Computed values

We ran GGA-PBE on SrMg2Bi2 in P-3m1 and found that its hole effective mass (harmonic mean over directions) is 0.083 m_0. When ordered W$_{0.5}$Mo$_{0.5}$N in Pmc2$_1$ (-1.6% biaxial strain in the (010) plane) is calculated with GGA-PBEsol, the average DOS within approximately ±0.2 eV of the Fermi level is 0.412 states/eV per atom and the average in-plane normal stress (+ tensile, − compressive) is -12.23 GPa. When Lu$_2$Bi$_2$AsCl in P3m1 (on the lattice of Y2Bi2AsCl) is calculated with r2SCAN+D3(BJ), the average DOS within approximately ±0.4 eV of the Fermi level is 0.604 states/eV per atom. When Pb2ZrSnO6 in P4/mmm is calculated with r²SCAN, the cell length a is 4.134 angstrom, the cell length c is 8.196 angstrom, the density is 8.537 g/cm3, the mean nearest-neighbor separation is 2.216 angstrom, the d$_{min}$(Pb–first shell) is 2.885 angstrom and the distance from Pb to its farthest first-shell neighbor is 2.937 angstrom. We ran GGA-PBE on ordered ScAl$_{0.5}$Ga$_{0.5}$O$_3$ in Cm and found that its conduction-band effective mass is 0.55 m_0. When TaVO$_5$ in I4mm is calculated with HSE, the calculated E$_g$ is 1.31 eV. We ran GGA-PBE on BaCdSnH$_2$ in P3m1 (remark: doubtful: it includes the strain energy of another functional's geometry) and found that its E$_f$ is -0.35 eV atom⁻¹. When cubic Na$_3$Sb is calculated with MACE-MPA-0 (machine-learned potential), the lowest zone-center optical phonon frequency (negative if imaginary) is 81.78 1/cm. When NaCsGeF6 in F-43m is calculated with PET-MAD-S 1.6 (machine-learned potential), the isotropic shear modulus μ (Hill approximation) is 11.00 GPa, the modulus of elasticity (Hill average) is 29.34 GPa, the elastic tensor component C$_{11}$ is 38.37 GPa, the elastic tensor component C$_{12}$ is 24.83 GPa and the elastic tensor component C$_{44}$ is 15.23 GPa. When Rb$_2$AgSb in Cmcm (-0.8% biaxial strain in the (100) plane) is calculated with HSE06@PBE, the calculated E$_g$^dir is 1.862 eV. When MgCdZnTe3 in P3m1 is calculated with MACE-MPA-0 (machine-learned potential), the average volume per atom is 26.6 Å^3/atom. When Hf$_4$Co$_7$Ge$_6$ in Im$\bar{3}$m (-1.2% biaxial strain in the (110) plane) is calculated with GGA-PBEsol, the density is 11.34 g/cm3, the mean nearest-neighbor separation is 2.458 angstrom, the d$_{min}$(Co–first shell) is 2.372 angstrom, the distance from Co to its farthest first-shell neighbor is 2.453 angstrom and the relative change in the (110) interplanar spacing is 0.787 %. We ran GGA-PBE on NbV in Cmmm (+2.25% shear strain between [100] and [001]) (remark: without LO-TO splitting) and found that its ω$_{max}$(Γ) is 227 1/cm. When LiInIr$_4$O$_8$ in F$\bar{4}$3m (+2% biaxial strain in the (001) plane) is calculated with GGA-PBEsol, the average DOS within approximately ±0.4 eV of the Fermi level is 0.365 states/eV per atom. We ran GGA-PBE on L12 TaIr3 in Pm-3m and found that its elastic tensor component C$_{44}$ is 254.0 GPa, its ν$_{VRH}$ is 0.235, its longitudinal sound speed in the polycrystalline material is 5.381 km/s, its polycrystalline shear wave velocity is 3.165 km/s and its θ$_D$^el is 422.6 K. When Pb$_2$F$_2$ClBr in P4mm (+1.5% uniaxial strain along [100]) is calculated with optB86b-vdW, the hole effective mass (harmonic mean over directions) is 1.263 m_0. We ran MS2 on L10 AuAg in P4/mmm (remark: doubtful: the k-mesh, or the interpolation on it, may be too coarse) and found that its average DOS within approximately ±0.2 eV of the Fermi level is 0.240 states/eV per atom. When PdAu in Imm2 is calculated with GGA-PBE (remark: doubtful: the average over energy may be far from the value at the Fermi level itself, and can even change the other way), the average DOS within approximately ±0.4 eV of the Fermi level is 0.729 states/eV per atom. When GeTiO$_4$ in Cmmm is calculated with SCAN, the average volume per atom is 9.9 Å^3/atom. We ran GGA-PBEsol on Hf$_2$N$_2$S in P$\bar{3}$m1 and found that its energy relative to the P63/mmc phase is 17.69 meV per atom. When CaNi$_2$Ge$_2$ in I4/mmm is calculated with LAK, the average DOS within approximately ±0.2 eV of the Fermi level is 0.590 states/eV per atom. When ordered ZnSn$_{0.5}$Si$_{0.5}$O$_3$ in R3 (+2.4% biaxial strain in the (0001) plane) is calculated with rigid-ion Morse (force field), the average volume per atom is 10.5 Å^3/atom. When a free-standing 2D crystal of MgSnS$_2$ (+2% uniaxial strain along a shortest lattice vector) is calculated with r²SCAN (remark: doubtful), the hole effective mass (harmonic mean over directions) is 1.499 m_0. We ran SevenNet-0 (machine-learned potential) on LiLaSnP$_2$ in Pmmm (remark: without LO-TO splitting) and found that its ω$_{max}$(Γ) is 348 1/cm. We ran GGA-PBE on MnCoF$_4$ in Cmm2 (+1.6% uniaxial strain along [010], other dimensions held) (remark: doubtful) and found that its hole effective mass (harmonic mean over directions) is 7.151 m_0. We ran GGA-PBEsol on ordered Hf$_{0.5}$Zr$_{0.5}$S$_2$ in Cmmm and found that its E$_f$ is -1.50 eV atom⁻¹. When YGaInN$_3$ in P3m1 is calculated with GGA-PBEsol (remark: without LO-TO splitting), the ω$_{max}$(Γ) is 588 1/cm. When 1T-ZrSe$_2$ (on the lattice of SnSe2) is calculated with PBE+D3(BJ), the lowest zone-center optical phonon frequency (negative if imaginary) is 104.6 1/cm. When ErCo4Ge2 in P4_2/mnm is calculated with GGA-PBE, the average volume per atom is 13.8 Å^3/atom. We ran GGA-PBEsol on ordered Zn$_{0.2}$Hg$_{0.8}$S in I$\bar{4}$m2 and found that its calculated E$_g$ is 0.00 eV. We ran GFN1-xTB (tight binding) on HfSi$_3$C$_4$ in P3m1 and found that its average volume per atom is 12.5 Å^3/atom. When ordered W$_{0.25}$Mo$_{0.75}$S$_2$ in Imm2 (-0.75% uniaxial strain along [100]) is calculated with PET-OMat-S+D3(BJ) (machine-learned potential), the energy difference ΔE with respect to the unstrained lattice is 0.631 meV per atom and the tension-positive uniaxial stress is -1.564 GPa.